Simulation summary

Task: estimate the r²SCAN result for GaAs (space group F-43m) doped with 6.9×10²⁰ cm⁻³ Mn occupying 3.12% of the Ga sublattice (regular array of uncharged dopant atoms, r2SCAN-optimized cell of the undoped host, site point group -43m) (remark: not checked against measurements).
Answer: average distance from Mn to its nearest neighbors 2.470 Å, displacement of the Mn atom from its ideal lattice site 0.00 Å, total spin moment per impurity 4.03 μB, average first-nearest-neighbor (1NN) distance at the host site prior to substitution 2.454 Å and calculated bandgap shift caused solely by the dopants' lattice strain -0.012 eV